Simulation summary

According to r2SCAN+rVV10, rock salt ZnO with Li on 16.7% of the cation sites and Al on 16.7% of the cation sites (stress-free, one quasi-random Zn32Li8Al8O48 cell) (remark: the same calculation in HSE06 missed its lab check) has a calculated band gap Eg (counting any defect levels) of 2.28 eV.
According to HSE06 on r2SCAN+rVV10 geometries, polar orthorhombic (Pca21) HfO2 with Ce on 6.25% of the cation sites ((001) layer under equibiaxial strain of +1%, one Hf30Ce2O64 special quasi-random cell, domain-wall-free switching with interchange of spacer and polar sublayers) has a calculated band gap Eg (at the transition state) of 4.18 eV.
At the HSE06 on r2SCAN+rVV10 geometries level, wurtzite GaN with Li on 12.5% of the cation sites and P on 12.5% of the cation sites (stress-free, one quasi-random Ga36Li6P6N48 cell, uniform polarization reversal through the layered hexagonal structure) shows a calculated band gap Eg (at the transition state) of 1.67 eV.
According to HSE06 on r2SCAN+rVV10 geometries, beryllium- and germanium-codoped wurtzite AlN, with 25% and 25% of cation sites occupied, respectively (zero external stress, single Al24Be12Ge12N48 SQS cell, lowest-lying free (unconstrained) switching path found, 48-f.u. cell) has a calculated band gap Eg (at the transition state) of 3.57 eV.
According to GGA-PBEsol, Fe-substituted AlN in the layered hexagonal phase, kept flat, with Fe at 16.7% cation-site occupancy (stress-free, Al40Fe8N48 SQS supercell, one configuration) (remark: the same calculation in HSE06 missed its lab check; a structure wasn't relaxed in its final electronic state; an electronic state is unsure) has a calculated band gap Eg (counting any defect levels) of 0.00 eV.
According to LDA, aluminum-doped tetragonal HfO2 (space group P42/nmc) with Al on 12.5% of its cation sites and compensating vacancies on 3.12% of its O sites (epitaxially strained to the (001) plane of the polar phase at +2% biaxial strain, in its own lowest-energy orientation, single Hf28Al4O62 SQS) (remark: not checked against measurements; the tetragonal cell is distorted, and is tetragonal only on average) has a calculated band gap Eg (counting any defect levels) of 4.10 eV.
At the r²SCAN level, AlN with dual cation substitution by Be (25%) and Si (25%) in the layered-hexagonal (h-BN-type) phase, layers held planar (stress-free, Al24Be12Si12N48 SQS supercell, one configuration) (remark: the same calculation in HSE06 missed its lab check) shows a calculated band gap Eg (counting any defect levels) of 2.67 eV.
At the HSE06 on r2SCAN+rVV10 geometries level, Y-doped polar orthorhombic Hf0.5Zr0.5O2 (Pca2₁) with Y on 12.5% of cation sites and charge-compensating vacancies on 3.12% of O sites (epitaxially strained to the (001) plane of the polar phase at +2% biaxial strain, in its own lowest-energy orientation, single Hf14Zr14Y4O62 SQS) (remark: not checked against measurements) shows a calculated band gap Eg (counting any defect levels) of 5.30 eV.
At the HSE06 on r2SCAN+rVV10 geometries level, zinc- and hafnium-codoped wurtzite Al0.75Sc0.25N, with 4.17% and 4.17% of cation sites occupied, respectively (stress-free, Al32Sc12Hf2Zn2N48 SQS supercell, one configuration) (remark: this method missed its lab check) shows a calculated band gap Eg (counting any defect levels) of 4.11 eV.
At the rev-vdW-DF2 with spin-orbit coupling level, a bilayer of WSiGeN4 (N-Si-N-W-N-Ge-N from the bottom) in AbBcBbA CbBaBbC stacking (sites lettered from the bottom, anions in capitals) (remark: not checked against measurements) shows a calculated band gap Eg of 1.16 eV.
At the r²SCAN level, antipolar orthorhombic (Pbca) Hf0.25Zr0.75O2 with Ge on 3.12% of the cation sites (stress-free, one quasi-random Zr24Hf7GeO64 cell) (remark: not checked against measurements) shows a calculated band gap Eg (counting any defect levels) of 3.97 eV.
At the HSE06 on r2SCAN+rVV10 geometries level, wurtzite ZnO with Na on 8.33% of the cation sites and Y on 8.33% of the cation sites (stress-free, one quasi-random Zn40Na4Y4O48 cell, lowest unconstrained path found for polarization reversal in 48 formula units) shows a calculated band gap Eg (at the transition state) of 2.67 eV.
According to HSE06 on r2SCAN+rVV10 geometries, Ti/C co-substituted wurtzite AlN (8.33% of cation sites Ti, 8.33% of anion sites C) (zero external stress, single Al44Ti4C4N44 SQS cell, lowest-lying free (unconstrained) switching path found, 48-f.u. cell) has a calculated band gap Eg (at the transition state) of 3.66 eV.
According to r²SCAN, tetragonal (P42/nmc) Hf0.5Zr0.5O2 with Sn on 6.25% of the cation sites (clamped to the polar phase's (111) plane at -2% biaxial strain, in its own lowest orientation, one quasi-random Hf15Zr15Sn2O64 cell) (remark: not checked against measurements; the tetragonal cell is distorted, and is tetragonal only on average) has a calculated band gap Eg (counting any defect levels) of 4.50 eV.
According to HSE06 on r2SCAN+rVV10 geometries, polar orthorhombic (Pca21) ZrO2 with Sc on 12.5% of the cation sites and compensating vacancies on 3.12% of the O sites ((111) film at 0% biaxial strain, one quasi-random Zr28Sc4O62 cell, lowest unconstrained path found for polarization reversal in 32 formula units) (remark: the polar phase is strongly distorted) has a calculated band gap Eg (at the transition state) of 5.35 eV.
According to HSE06 on r2SCAN+rVV10 geometries, polar orthorhombic (Pca21) ZrO2 with Ti on 12.5% of the cation sites (ε = +2% (biaxial), (111) film, Zr28Ti4O64 SQS supercell, uniform P reversal along the tetragonal-mediated path) (remark: the polar phase is strongly distorted) has a calculated band gap Eg (at the transition state) of 4.73 eV.
At the HSE06 on r2SCAN+rVV10 geometries level, Eu-doped polar orthorhombic Hf0.5Zr0.5O2 (Pca2₁) with Eu on 6.25% of cation sites and charge-compensating vacancies on 1.56% of O sites (zero external stress, single Hf15Zr15Eu2O63 SQS cell, lowest-lying free (unconstrained) switching path found, 32-f.u. cell) (remark: 4f levels left out) shows a calculated band gap Eg (at the transition state) of 5.27 eV.
At the r2SCAN+rVV10 level, layered hexagonal (held flat) Al0.75Sc0.25N with As on 4.17% of the anion sites (stress-free, Al36Sc12N46As2 SQS supercell, one configuration) (remark: the same calculation in HSE06 missed its lab check) shows a calculated band gap Eg (counting any defect levels) of 1.69 eV.
According to HSE06 on r2SCAN+rVV10 geometries, polar orthorhombic Hf0.5Zr0.5O2 (No. 29) with 3.12% of the anions replaced by N and 1.56% of the O sites vacant to balance charge (biaxially strained (-2%) (111) film, single Hf16Zr16O61N2 SQS, coherent polarization reversal, O-crossing path through Pbcm (cation planes traversed)) has a calculated band gap Eg (at the transition state) of 4.14 eV.